DFT results

When rhombohedral KLuS2 (space group R-3m) ((10-10) in-plane biaxial strain of -3%) is calculated with DFT-PBEsol, the theoretical smallest direct gap is 2.727 eV.
We ran PBEsol+D3(BJ) on α-LiAlO2 (+1% axial strain in the [0001] direction) and found that its theoretical smallest direct gap is 6.512 eV.
We ran revPBE+D3(BJ) on cubic KCuCl3 (space group Pm-3m) and found that its density of states within about 0.2 eV of the Fermi level is 0.319 states/eV per atom.
When orthorhombic La4Mn3FeSi4 (space group Pmm2) is calculated with PET-OMat-S (machine-learned potential), the shear modulus (Hill average) is 29.00 GPa, the Young's modulus (Hill average) is 59.74 GPa, the Poisson's ratio (Hill average) is 0.030, the longitudinal speed of sound in a polycrystal is 3.182 km/s, the transverse speed of sound in a polycrystal is 2.215 km/s and the elastic Debye temperature is 260.6 K.
When zinc-blende GaP (space group F-43m) is calculated with DFT (LDA), the hole mass (harmonic mean over directions) is 0.198 m_e. Experiment gives GaP (F-43m) a hole mass of 0.67 m_e (sphalerite).
We ran PET-OMAD-S (machine-learned potential) on cubic Mg2Cd (space group Fm-3m) and found that its volume is 24.9 Å³ per atom.
When hexagonal Li8GeO6 (space group P6_3cm) ([1-100] axis strained by +1%, remaining dimensions unchanged) is calculated with DFT-PBEsol, the mean electron effective mass is 0.61 electron masses.
We ran DFT-PBEsol on hexagonal LiHgB2 (space group P-6m2) (at 6 GPa) and found that its density of states within about 0.2 eV of the Fermi level is 0.300 states/eV per atom and its mean Fermi velocity is 6.097 10⁵ m/s.
We ran MACE-MPA-0 (machine-learned potential) on orthorhombic MgSeO4 (space group Cmcm) (fixed MnSeO4 cell) and found that its shear modulus (Hill average) is 28.83 GPa, its Young's modulus (Hill average) is 68.43 GPa, its Poisson's ratio (Hill average) is 0.187, its longitudinal speed of sound in a polycrystal is 4.793 km/s, its transverse speed of sound in a polycrystal is 2.974 km/s and its elastic Debye temperature is 403.1 K.
When trigonal ordered HgS0.5Se0.5 (space group P3m1) is calculated with DFT (LDA), the density is 8.031 g/cm³, the mean distance to the nearest neighbour is 2.565 Å, the lattice constant a is 4.211 Å, the lattice constant c is 13.79 Å and the mean distance from the Hg site to its 4 nearest neighbours is 2.582 Å.
When HfZr3O8 (space group Pmm2) is calculated with DFT-PBEsol, the theoretical band gap is 4.29 eV.
We ran WC on NaCl-type LuBi (+1.6% axial strain in the [111] direction) and found that its volume is 29.1 Å³ per atom.
When monoclinic PtNi3Si4 (space group Pm) ((001) in-plane biaxial strain of -0.5%) is calculated with DFT-PBEsol, the density of states within about 0.2 eV of the Fermi level is 0.294 states/eV per atom, the energy relative to the unstrained cell is 0.596 meV/atom and the mean in-plane stress, positive in tension is -1.537 GPa.
We ran DFT-PBE on cubic CaTiO3 (space group Pm-3m) (+2% biaxial strain in the (001) plane) and found that its energy relative to the unstrained cell is 10.04 meV/atom and its mean in-plane stress, positive in tension is 6.801 GPa.
We ran DFT-PBEsol on cubic Cs2AgYCl6 (space group Fm-3m) (+3% axial strain in the [001] direction) and found that its hole mass (harmonic mean over directions) is 0.807 m_e, its energy relative to the unstrained cell is 2.062 meV/atom and its uniaxial stress, positive in tension is 0.767 GPa.
We ran RPBE on a 2D sheet of SnMoSe4 and found that its work function is 5.20 eV.
When rhombohedral Ga3Al4NAs6 (space group R3m) is calculated with r²SCAN+rVV10 (remark: doubtful: it includes the strain energy of another functional's geometry), the formation energy is -0.45 eV per atom.
When AgCuAs2S2 (space group Pmn21) (+1% biaxial strain in the (001) plane) is calculated with PBE+D3(BJ), the density of states within about 0.4 eV of the Fermi level is 0.102 states/eV per atom.
We ran DFT (r2SCAN) on tetragonal TaO2Cl (space group P4/mmm) and found that its volume is 18.5 Å³ per atom.
We ran r²SCAN+rVV10 on orthorhombic TaNb2C3 (space group Immm) and found that its density of states within about 0.2 eV of the Fermi level is 0.319 states/eV per atom.
When orthorhombic WCrSi4 (space group Cmmm) ((001) in-plane biaxial strain of +1.6%, no out-of-plane cell relaxation) is calculated with BLYP, the theoretical band gap is 0.00 eV.
When SnGeSi8 (space group R3m) is calculated with GFN1-xTB (tight binding), the shear modulus (Hill average) is 37.52 GPa, the Young's modulus (Hill average) is 97.01 GPa, the elastic constant C11 is 131.1 GPa, the elastic constant C12 is 52.24 GPa, the elastic constant C13 is 46.06 GPa and the elastic constant C33 is 152.5 GPa.
We ran DFT (r2SCAN) on TaTi2Al6 (space group C222) and found that its density is 4.873 g/cm³, its mean distance to the nearest neighbour is 2.707 Å, its lattice constant a is 5.025 Å, its lattice constant b is 8.541 Å, its lattice constant c is 6.965 Å and its mean distance from the Ta site to its 10 nearest neighbours is 2.808 Å.
We ran DFT-PBEsol on rhombohedral RuFe (space group R-3m) (remark: not the ground state) and found that its density of states within about 0.2 eV of the Fermi level is 1.234 states/eV per atom, its mean Fermi velocity is 3.836 10⁵ m/s, its spin polarisation near the Fermi level is -1.10 % and its largest spin moment on one atom is 2.087 μB.
When hexagonal CaHgOS (space group P6_3mc) ((0001) in-plane biaxial strain of +0.8%) is calculated with DFT-PBEsol, the lowest optical phonon at the zone centre (negative if imaginary) is 21.40 cm⁻¹.
When NaLiTe2 (space group P63/mmc) is calculated with DFT (LDA), the density of states within about 0.2 eV of the Fermi level is 0.151 states/eV per atom.
We ran DFT (LDA) on hexagonal-diamond Ge (space group P63/mmc) and found that its lowest optical phonon at the zone centre (negative if imaginary) is 53.77 cm⁻¹.
We ran DFT-PBE on Pb2Sn4S3Se3 (space group P2/m) (+1.6% biaxial strain in the (001) plane, other dimensions held) and found that its energy relative to the unstrained cell is 4.738 meV/atom and its mean in-plane stress, positive in tension is 1.695 GPa.
We ran r²SCAN+rVV10 on AuIn4 (space group C2/m) (+1.6% uniaxial strain along [010], other dimensions held) and found that its density of states within about 0.2 eV of the Fermi level is 0.388 states/eV per atom.
We ran r²SCAN+D3(BJ) on trigonal SnSTe (space group P3m1) (+3% axial strain in the [0001] direction) and found that its density of states within about 0.4 eV of the Fermi level is 0.273 states/eV per atom, its energy relative to the unstrained cell is 1.676 meV/atom and its uniaxial stress, positive in tension is 0.621 GPa.
When rhombohedral HfMoCN (space group R3m) is calculated with DFT (LDA), the density of states within about 0.2 eV of the Fermi level is 0.397 states/eV per atom and the mean Fermi velocity is 5.087 10⁵ m/s.
When cubic ErS (space group Fm-3m) is calculated with DFT-PBE (remark: not the ground state), the lattice constant a is 5.570 Å, the density is 7.661 g/cm³, the mean distance to the nearest neighbour is 2.785 Å, the shortest distance from S to its first shell of neighbours is 2.785 Å and the longest distance from S to its first shell of neighbours is 2.785 Å. As measured, it has a = 5.424 Å (NaCl type) and a density of 8.38 g/cm³.